Experimentally, CoFe (wairauite, Pm-3m) has a density of 8.2 g/cm³. CoFe (space group Cmmm) was studied in PBEsol, where its lattice parameter a equals 2.789 Å, its unit-cell edge length b equals 4.001 Å, its c lattice constant equals 3.956 Å, its volumetric mass density equals 8.634 g/cm³, its average nearest-neighbor distance ⟨dNN⟩ equals 2.420 Å and its smallest first-neighbour distance of cobalt equals 2.420 Å.

ZnAl2GeO6 (space group No. 164) was studied in optB88-vdW (remark: doubtful: it includes the strain energy of another functional's geometry), where its formation enthalpy equals -2.4 eV/atom.

Within PBE, CuIn3 (space group No. 166) (remark: doubtful) is found to have an average electron speed at the Fermi level of 11.06 10⁵ m/s.

MgZnTe2 (space group No. 156) (-1.6% biaxial strain parallel to (0001)) was studied in PBEsol (remark: without LO-TO splitting), where its highest-frequency Γ mode without LO–TO splitting equals 271 1/cm.

Si9Ge3N16 (space group No. 1) was studied in PBE, where its Hill shear modulus equals 119.2 GPa, its polycrystalline Young's modulus (Hill) equals 299.4 GPa, its ν_VRH equals 0.256, its polycrystalline P-wave velocity equals 9.939 km/s and its vt (polycrystal) equals 5.688 km/s.

MnCo4Ni3 (space group No. 115) (+1% uniaxial strain parallel to [001]) was studied in PBE, where its lattice parameter a equals 3.542 Å, its c lattice constant equals 7.120 Å, its volumetric mass density equals 8.679 g/cm³, its average nearest-neighbor distance ⟨dNN⟩ equals 2.481 Å, its smallest first-neighbour distance of manganese equals 2.504 Å and its longest Mn bond length in the first coordination shell equals 2.552 Å.

CsCuI3 (space group No. 194) was studied in PET-OMat-S (machine-learned potential), where its formation enthalpy equals -0.8 eV/atom.

ThCr2Si2-type LaPd2As2 (+1.5% biaxial strain parallel to (001)) was studied in PBEsol, where its near-Fermi-level density of states (DOS, window half-width ≈ 0.2 eV) equals 0.320 states/eV per atom, its total energy per atom referenced to zero strain equals 3.218 meV/atom and its average in-plane stress (tensile positive) equals 1.736 GPa.